First-principles data

1. diamond-cubic Ge, interstitial chromium (Cr_i), 1 × 10^20 defects per cm^3, each with charge +1 and 5 unpaired electrons, no phonon scattering by free carriers: HSE06 (partly with r²SCAN force constants) + T-matrix and Boltzmann transport (remark: the same calculation in r2SCAN missed its lab check on dopants that give free carriers; leaves out scattering by the defect's spin or reorientation) κL (300 K, boundary MFP 20 nm) 7.07 W/m-K, κL (300 K, boundary MFP 100 nm) 13.9 W/m-K, κL (300 K, boundary MFP 1000 nm) 24.3 W/m-K
2. bare, unpassivated (001) surface of the monoclinic polymorph of HfO2, surface O atom (bonded to 2 Hf, and to Mo of the adsorbate; 0.5 Å above the adsorbate-free surface's top heavy atom) beside reacted MoF6 (split into F4Mo (on Hf and O) and 2 × F (on Hf)), areal coverage of 0.95 per square nanometer: HSE06 ΔSCF on r²SCAN+rVV10 geometries (remark: its lab check passed, but had no case like this; the surface is metastable, as it has a lower form; other products may be lower; less sure, as electrons probably drifted into a level that the hole pulls down) EB(O 1s) (adsorbate-free surface E_vac = 0, calibrated to one experimental line) 538.05 eV, XPS chemical shift of O 1s from the substrate component 2.00 eV
3. silicon (space group Fd-3m) substitutionally doped with indium to 3.9×10²⁰ atoms/cm³ (0.781 atomic percent), periodic neutral impurities, r2SCAN lattice of the undoped host, spin-orbit coupling neglected: LAK on r²SCAN geometries (remark: the same calculation in HSE06 missed its lab check) calculated doping-induced band gap change between the host-like band edges -0.139 eV
4. ZrHfO4 (No. 2), hafnium-site strontium (Sr_Hf), alloy with ordered site occupancies: DD-RSH-CAM (remark: a further charge may be stable) max. stable charge state q 1 e, lowest stable charge state -2 e
5. rocksalt PbSe (No. 225), selenium-site iodine (I_Se): HSE nearest-neighbour I–Pb distance, charge state +1 3.29 Å, distance of the I atom from the lattice site, charge +1 0.00 Å
6. beta-Si3N4, silicon-site vanadium, q = +1, n_def = 1 × 10²⁰ cm⁻³, no scattering by free carriers: PBEsol (partly with r²SCAN force constants) + T-matrix and Boltzmann transport (remark: the same calculation in r2SCAN missed its lab check on dopants that give free carriers; the defect's scattering is probably a little low; this method makes the pure crystal's conductivity far too high) avg. phonon-defect scattering rate (ΔIFC only, f = 2 THz) 0.42 ns⁻¹, avg. phonon-defect scattering rate (ΔIFC only, f = 3 THz) 3.2 ns⁻¹, avg. phonon-defect scattering rate (ΔIFC only, f = 4 THz) 5.2 ns⁻¹, avg. phonon-defect scattering rate (ΔIFC only, f = 6 THz) 34 ns⁻¹, avg. phonon-defect scattering rate (ΔIFC only, f = 8 THz) 53 ns⁻¹, avg. phonon-defect scattering rate (ΔIFC only, f = 12 THz) 46 ns⁻¹
7. amorphous indium-zinc oxide (2:1 In:Zn), O atom (bonded to 3 In and 1 Zn; 1.74 Å from the defect) at interstitial H (charge -1; as a hydroxyl; nearest metals In at 2.4 Å, In at 2.5 Å, In at 2.6 Å, Zn at 2.6 Å and In at 2.9 Å): r²SCAN (remark: not checked against measurements; a learned potential made the glass; the structure isn't a minimum in HSE06; it may ionize in a larger cell; metals trap two of the electrons, and in HSE06 such forms are almost never as stable as charge +1; includes a lasting rearrangement of the glass; without the cell's charged background, about 0.2 eV higher per unit of positive charge; with the core hole its sign may differ) initial-state O 1s core-level shift (CLS) from the mean O binding energy in the defect-free film 0.07 eV, O 1s binding energy shift without final-state effects, relative to the same atom in the absence of the defect 0.24 eV
8. non-crystalline ZnSnO3, reaction Sn-O + H2 → Sn-H + H-O of one molecule with one Sn-O bond, mean value for 3 representative bonds: r²SCAN on r²SCAN+rVV10 geometries (remark: the same calculation in r2SCAN+rVV10 missed its lab check on reaction energies; a learned potential made the glass; the search is unsure in glasses with a metal; reducing the cations instead may be far more favourable; many such bonds gave no path; at some sites the attacked bond doesn't fully break) reaction energy relative to the gas-phase molecule and the pristine glass (negative = exothermic) 1.43 eV
9. amorphous InGaZnO4 of low density (5.24 g/cm³), Zn atom (bonded to 5 O; 3.82 Å from the defect) at an O vacancy with one H 3.9 Å away (charge -1; as H on metal; the missing O was bonded to 2 In and 1 Ga; the metals nearest to the vacant site are In at 1.6 Å, In at 2.0 Å, In at 2.9 Å, In at 3.5 Å and Ga at 3.5 Å): r²SCAN (remark: such values missed their lab check; a learned potential made the glass; metals trap two of the electrons, and in HSE06 such forms are almost never as stable as charge +1) zinc-67 quadrupolar coupling C_Q 8.6 MHz, EFG tensor asymmetry 0.22
10. Ge-topped Si(001)-2×1 surface, otherwise H-passivated, band of the rock of SiH2 bonded to two Ge (one mode per cell) at the reacting site before the step SiH2* → Si* + H2(g) (bridging the two atoms of one dimer (Ge and Ge)), A_cell = 2.4 nm²: GGA-PBEsol harmonic vibrational frequency 370 cm⁻¹
11. a-InGaZnO (In:Ga:Zn = 1:3:6), Zn atom (bonded to 4 O; 2.72 Å from the defect) at an O vacancy (charge 0; the missing O was bonded to 1 Ga and 3 Zn; nearest metals Ga at 1.6 Å, Zn at 1.7 Å, Zn at 1.8 Å, Zn at 2.7 Å and Zn at 3.0 Å): LAK on r²SCAN geometries (remark: such values missed their lab check; a learned potential made the glass) zinc-67 quadrupolar coupling C_Q 27.9 MHz
12. 3C-GaP, gallium-site barium (Ba_Ga), μi = μi(pure element) for every species: HSE (remark: not checked against measurements) energy of defect formation with the Fermi level at the gap centre 2.50 eV, favored charge state for the Fermi level at the gap center -1 e, defect formation energy of the 0 charge state for EF at the valence band edge 2.59 eV, defect formation energy of the -1 charge state for EF at the valence band edge 3.63 eV
13. Al-segregated Rh(111)/Ti(0001) coincidence interface, Γ = 1/1.00 atoms/nm², 16:13 interface supercell, twisted by 13.9°, Ti lattice strained 1.6% and 1.6%: GGA-PBEsol (remark: not checked against measurements; an idealized interface, with no sites tried inside the Ti) energy change on moving the solute from a substitutional site in bulk Rh to the most stable segregation site -0.03 eV
14. Se-doped Σ5 (210)[001] symmetric tilt grain boundary of bcc Mo, one segregated atom for every 0.89 nm² of boundary: r²SCAN (remark: not checked against measurements) surface segregation energy from a substitutional site in bulk Mo, solute left at its as-cleaved site (negative if bound) -4.48 eV
15. monoclinic ZrO2 (P21/c), C on O's site next to C on O's site, charge +1, spin 1/2, on the O site with 3 Zr at a mean 2.09 Å and the O site with 3 Zr at a mean 2.09 Å, about C1 symmetry, nucleus: O with 4 Zr at 2.12 to 2.31 Å, 3.69 Å from the atom with the most spin: HSE oxygen-17 hyperfine interaction tensor eigenvalue closest to zero -4.03 MHz, oxygen-17 hyperfine interaction tensor eigenvalue with the middle absolute value -4.13 MHz, largest-magnitude principal value of the ¹⁷O hyperfine tensor -10.2 MHz, A_iso^core(¹⁷O) 1.27 MHz
16. bare wurtzite ZnO(10-10), Cl atom (bonded to 2 Zn of the surface; Cl-surface Zn 2.25 to 2.47 Å) of the adsorbed product of the step TiCl3* → TiCl2* + Cl* (earlier: TiCl4 dissociates at its bond to Cl), coverage 0.75 per nm²: PBEsol ΔSCF on r²SCAN+rVV10 geometries (remark: its lab check passed, but had no case like this; the product may have lower forms) EB(Cl 2p3/2) (adsorbate-free surface E_vac = 0, calibrated to one experimental line) 204.51 eV